Simulation summary

DFT (PBEsol) gives WCr3O8 (space group #65) (-0.8% biaxial strain in the (001) plane) a density of states within about 0.4 eV of the Fermi level of 0.290 states/eV per atom, a spin polarisation near the Fermi level of 69.86 %, a largest spin moment on one atom of 2.494 μB, an energy relative to the unstrained cell of 1.803 meV/atom and a mean in-plane stress, positive in tension of -3.280 GPa.
HSE06@PBE predicts that Sr2HfSnO6 (space group P4/mmm) has a calculated smallest direct gap of 4.829 eV.
DFT (PBEsol) predicts that GdLaPd4 (space group #216) (+2% biaxial strain in the (001) plane) has a calculated band gap of 0.00 eV.
PBE+D3(BJ) gives SnSiO4 (space group #82) (+1% biaxial strain in the (110) plane, other dimensions held) (remark: doubtful) a hole mass (harmonic mean over directions) of 4.747 m_e.
DFT (r2SCAN) predicts that Nb2MoO6 (space group #136) (-2.25% uniaxial strain along [001]) has a mean transverse strain of 0.655 %.
PET-OMAD-S+D3(BJ) (machine-learned potential) predicts that NaLiTaVO6 (space group R3) (+1.2% biaxial strain in the (11-20) plane) has an energy relative to the unstrained cell of 2.103 meV/atom and a mean in-plane stress, positive in tension of 2.646 GPa.
DFT (PBEsol) gives Sr2AsVO6 (space group #123) a magnetic moment of 0.09 μB per atom.
PET-OMat-S+D3(BJ) (machine-learned potential) gives InGa5Al2As8 (space group Cm) (remark: without LO-TO splitting) a highest zone-center phonon of 366 cm⁻¹.